Simulation summary

crystal & case & theory & remark & result \\
\hline
β-Si3N4(0001) with 6.0 F and 6.0 NH per nm² & surface N atom (bonded to 3 Si; 2.7 Å below the surface's top heavy atom; one of 12 alike) & r2SCAN ΔSCF on r2SCAN+rVV10 geometries & its lab check passed, but had no case like this & N 1s BE (vs. E_vac, one-point calibration to experiment) 402.74 eV \\
α-cristobalite SiO2(101) with 4.9 single silanols per nm² & N atom (in C8H19MoN2; bonded to C and Mo; accepting an H bond from O; one of 2 alike) of the adsorbed product of the step O-Mo(NtBu)2(NMe2)* → O-MoH(NtBu)2* + MeN=CH2 (earlier: Mo(NtBu)2(NMe2)2 binds at O-H and loses NMe2 as HNMe2), coverage 0.61 per nm² & r2SCAN ΔSCF on r2SCAN+rVV10 geometries & its lab check passed, but had no case like this; the product may have lower forms & nitrogen 1s ionisation energy referred to the adsorbate-free surface's vacuum level after calibration against a single measured line 402.92 eV \\